NaMg31Ge16 (space group I-43m, #217); B3LYP; density: 3.03 g/cm³; energy above competing phases: 10 meV/atom
Zr3Sb (space group I-4, #82); r2SCAN; density: 7.07 g/cm³; cohesive energy: 5.48 eV/atom; states at Fermi level: 0.597 per eV per atom
Ag2S3 (space group Fdd2, #43); r2SCAN; density: 4.39 g/cm³; energy above competing phases: 85 meV/atom; cohesive energy: 2.92 eV/atom
Ga4SnBi2Te (space group I-42m, #121); r2SCAN+rVV10; density: 6.42 g/cm³; cohesive energy: 2.98 eV/atom; states at Fermi level: 0.00 per eV per atom
Rb2LiPO4 (space group Cmc2_1, #36); r2SCAN; density: 3.64 g/cm³; energy above competing phases: -21 meV/atom; cohesive energy: 4.68 eV/atom
CaP (space group P-62m, #189); r2SCAN; density: 2.45 g/cm³; energy above competing phases: -35 meV/atom; cohesive energy: 4.03 eV/atom
Fe3Rh2Ga3 (space group R3m, #160); r2SCAN; density: 9.24 g/cm³; energy above competing phases: 127 meV/atom; cohesive energy: 4.47 eV/atom; states at Fermi level: 0.61 per eV per atom
RbSbTe2 (space group R-3m); r2SCAN+rVV10; density: 5.21 g/cm³; energy above competing phases: -4 meV/atom; cohesive energy: 2.76 eV/atom
Ti6In2O (space group Fm-3m); r2SCAN; density: 6.13 g/cm³; energy above competing phases: 29 meV/atom; cohesive energy: 4.78 eV/atom
TmIr (space group Pm-3m); r2SCAN; density: 15.87 g/cm³; energy above competing phases: -42 meV/atom; states at Fermi level: 0.25 per eV per atom
Mo3Cr13 (space group Amm2, #38); r2SCAN; density: 7.42 g/cm³; energy above competing phases: 85 meV/atom; cohesive energy: 3.80 eV/atom; states at Fermi level: 0.19 per eV per atom
YZr4N4 (space group C2/m, #12); r2SCAN+rVV10; density: 6.77 g/cm³; energy above competing phases: 38 meV/atom; cohesive energy: 7.08 eV/atom; states at Fermi level: 0.43 per eV per atom
h-MnInO3 (space group P6_3cm, #185); r2SCAN; density: 6.29 g/cm³; energy above competing phases: -9 meV/atom; cohesive energy: 4.80 eV/atom
P4S5 (space group P21/m); r2SCAN+rVV10; density: 2.28 g/cm³; energy above competing phases: 17 meV/atom; cohesive energy: 3.47 eV/atom [experimental value: density 2.26 g/cm³ (β, single crystal, X-ray density, X-ray diffraction)]
Na3SrMnN3 (space group P-31m, #162); r2SCAN; density: 2.87 g/cm³; energy above competing phases: 75 meV/atom; cohesive energy: 3.25 eV/atom; states at Fermi level: 0.39 per eV per atom
Nd2N (space group R-3m, #166); r2SCAN+rVV10; density: 6.95 g/cm³; energy above competing phases: 47 meV/atom; states at Fermi level: 0.36 per eV per atom
Sr2Bi2O5 (space group Pnma); r2SCAN; density: 6.55 g/cm³; energy above competing phases: -26 meV/atom; cohesive energy: 4.61 eV/atom [experimental value: Sr2Bi2O5 (phase not stated): density 6.628 g/cm³ (from XRD lattice parameters)]
BaCu2O2 (space group I41/amd); rev-vdW-DF2; density: 5.96 g/cm³; energy above competing phases: -32 meV/atom
Dy3Ag4Sn4 (space group Immm, #71); r2SCAN; density: 9.13 g/cm³; energy above competing phases: 9 meV/atom; states at Fermi level: 0.21 per eV per atom
HfNb2Mo (space group Fm-3m); r2SCAN; density: 10.60 g/cm³; energy above competing phases: 132 meV/atom; cohesive energy: 6.16 eV/atom; states at Fermi level: 1.43 per eV per atom
Ni3In (space group P63/mmc); r2SCAN; density: 9.52 g/cm³; energy above competing phases: 51 meV/atom; states at Fermi level: 0.65 per eV per atom
TmCuW2O8 (space group P2/c, #13); r2SCAN; density: 8.45 g/cm³; energy above competing phases: 9 meV/atom
Ti3ON (space group C2/m, #12); r2SCAN; density: 5.16 g/cm³; energy above competing phases: 71 meV/atom; cohesive energy: 6.26 eV/atom; states at Fermi level: 0.53 per eV per atom
Ba24TiNb15O64 (space group R3m, #160); r2SCAN; density: 5.29 g/cm³; energy above competing phases: 41 meV/atom; cohesive energy: 6.33 eV/atom; states at Fermi level: 0.11 per eV per atom